DFT (PBE) run on ScAlN2(11-20) surface in R3m, 9.8 Å slab finished: surface energy = 1.35 J/m2
DFT (PBE) run on Co2Al3(1 0 0) surface in C2/m, 11.1 Å slab finished: computed band gap = 0.00 eV
r²SCAN+D3(BJ) run on Sc2GaAlO6 in R3, neutral scandium-site vacancy (site 2 of 2), periodic cell with 40 atoms finished: net spin moment of the cell = 3 μB, largest spin moment on one atom = 0.593 μB
PET-MAD-S 1.6 (machine-learned potential) run on GeSb2Se4 in R3m, neutral germanium-site vacancy, 28-site supercell, all Δμ = 0 relative to the elemental phases (remark: doubtful: it includes the strain energy of another functional's geometry) finished: formation energy = 1.16 eV